SevenNet-l3i5 (machine-learned potential) gives Sc2Na2As2O (I4/mmm, No. 139) (+2.4% uniaxial strain along [001]) a volume of 20.5 Å³ per atom.

PBEsol+DMFT predicts that SnCr2Ag2S6 (C2/m, No. 12) (C2/m order with 33% unlike pairs) has a largest lasting moment of a d shell in the paramagnet of 3.138 μB and a largest instantaneous moment of a d shell of 3.350 μB.

BEEF-vdW predicts that Re6V5Si (Cmmm, No. 65) (remark: doubtful: it includes the strain energy of another functional's geometry) has a formation energy of -0.34 eV per atom.

PBEsol gives TeSe (Fm-3m, No. 225) a density of states within about 0.2 eV of the Fermi level of 0.520 states/eV per atom, a mean Fermi velocity of 16.26 10⁵ m/s, a shear modulus (Hill average) of 13.97 GPa, a Young's modulus (Hill average) of 39.27 GPa, an energy relative to the P1 structure of 56.41 meV/atom and a Poisson's ratio (Hill average) of 0.406.

SCAN+rVV10 predicts that HfMgSi2O7 (C2, No. 5) has a median energy of the optical transitions of 11.94 eV.

GW (G₀W₀@HSE06) predicts that POF (P21, No. 4) has a calculated band gap of 7.37 eV.

PET-OMat-S (machine-learned potential) gives AlHgZr2 (Amm2, No. 38) a bulk modulus of 105 GPa.

r2SCAN gives CrIrAl2O8 (Cmmm, No. 65) (on the lattice of Sc2IrCrO8) a calculated band gap of 0.00 eV.